formula	space group	theory	interband ε2 (3 eV)	interband ε2 (5 eV)
Ti4CoRh3	P4/mmm	DFT-r2SCAN	22	12